formula, case, method, remark, result
α-cristobalite SiO2(101) with surface densities of 2.4 × 10^14 cm⁻² OSiMe3 and 2.4 × 10^14 cm⁻² OH, "etch step (*O)Si(CH3)3 + HF(g) + NH3(g) → *OH + NH3(g) + SiF(CH3)3(g) (HF breaking the last Si-O back bond, with NH3 as the proton's relay), surface unit cell of 1.63 nm²", RPBE//r2SCAN+rVV10, not checked against measurements; a proton is already shared or passed in the adsorbed state, co-adsorption energy of both molecules before reaction (negative if bound) -0.52 eV
"Si0.5Ge0.5(100) with Si–OH and Ge–H on every dimer, alternating between the two sides of the row", "etch step (*Ge)2(*GeH)Si(OH) + H2O(g) + H2O(g) → (*Ge)(*GeH)Si(OH)2 + *GeH + H2O(g) (H2O breaking the Si-Ge back bond, with a second H2O as the proton's relay), at the Si atom initially bonded to one O (1.66 Å) and three Ge (2.39, 2.39, 2.46 Å), 2.39 Å bond cleaved, 1.22 nm² surface cell", r2SCAN+rVV10, not checked against measurements; one random arrangement of the alloy, "co-adsorption energy of both molecules before reaction (negative if bound) -1.35 eV; reaction energy (from the separated reactants to the separated products) -0.44 eV; reaction energy (from the separated reactants to the separated products, at the best site found) -0.55 eV; reaction energy (from the separated reactants to the adsorbed products, before desorption) -0.97 eV; desorption energy of the gaseous product 0.53 eV"
"fluorinated wurtzite ZnO(0001), with 5.6 bridging F per nm²", "etch step *ZnF2 + *O + HF(g) + H2O(g) → *ZnF2-F + *O-H + H2O(g), where F is shared with Zn and Zn (HF splitting its H-F bond over ZnF2 and O, with H2O as the proton's relay), surface unit cell of 1.08 nm²", RPBE//r2SCAN+rVV10, not checked against measurements; the polar slab has an unscreened field, "co-adsorption energy of both molecules before reaction (negative if bound) -1.14 eV; reaction energy (from the separated reactants to the separated products, at the best site found) -0.24 eV"
"Ge(111), with one H on each top Ge atom", "etch step (*Ge)GeH3 + HF(g) + H2O(g) → *GeH + GeH3F(g) + H2O(g) (HF breaking the last Ge-Ge back bond, with H2O as the proton's relay), 1.25 nm² cell", r2SCAN+rVV10, not checked against measurements, "co-adsorption energy of both molecules before reaction (negative if bound) -0.75 eV; reaction energy (from the separated reactants to the separated products) 0.11 eV; reaction energy (from the separated reactants to the adsorbed products, before desorption) -0.39 eV; desorption energy of both gaseous products 0.50 eV"
β-Si3N4(0001) surface with 6.0 F atoms and 6.0 NH groups per nm², "etch step (*N)SiF3 + HF(g) + H2O(g) → *NH + H2O(g) + SiF4(g) (HF breaking the last Si-N back bond, with H2O as the proton's relay; once the site has reacted with 2 HF), 1.50 nm² supercell", r2SCAN+rVV10, not checked against measurements, "co-adsorption energy of both molecules before reaction (negative if bound) -1.13 eV; reaction energy (from the separated reactants to the separated products) -0.77 eV; reaction energy (from the separated reactants to the adsorbed products, before desorption) -1.61 eV; desorption energy of both gaseous products 0.84 eV"
GaN(10-10) with all outermost Ga and N atoms singly capped by F and H respectively, "etch step *GaF + *NH + HF(g) + HF(g) → *GaF-F + *NH-H + HF(g) (HF splitting its H-F bond over GaF and NH, with a second HF as the proton's relay), 0.99 nm² supercell", r2SCAN+rVV10, not checked against measurements, "co-adsorption energy of both molecules before reaction (negative if bound) -1.25 eV; reaction energy (from the separated reactants to the separated products) 1.21 eV; reaction energy (from the separated reactants to the separated products, at the best site found) 0.71 eV; reaction energy (from the separated reactants to the adsorbed products, before desorption) 0.64 eV"
(10-10) surface of AlN with one NH2 group on each outermost aluminum atom and one hydrogen atom on each outermost nitrogen atom, "reaction N-AlCl2* + NH3 + NH3 → N-AlCl(NH2)* + NH3·HCl (co-reactant's ligand exchange; following N-H* + AlCl3 → N-AlCl2* + HCl; the grafted Al is bonded to one N and two NH2 of the surface), 0.93 nm² surface cell", RPBE//r2SCAN+rVV10, not checked against measurements, co-adsorption energy of both molecules before reaction (negative if bound) 0.00 eV
Si(100)-(2×1) surface with one NH2 and one H per dimer (all NH2 on the same side of the dimer row), "etch step (*Si)2(*SiH)Si(NH2) + H2O(g) + H2O(g) → (*Si)2Si(NH2)(OH) + *SiH2 + H2O(g) (H2O breaking the Si-Si dimer bond, with a second H2O as the proton's relay), 1.18 nm² supercell", RPBE//r2SCAN+rVV10, not checked against measurements, "co-adsorption energy of both molecules before reaction (negative if bound) -0.36 eV; reaction energy (from the separated reactants to the separated products) -0.25 eV; reaction energy (from the separated reactants to the adsorbed products, before desorption) -0.38 eV; desorption energy of the gaseous product 0.13 eV"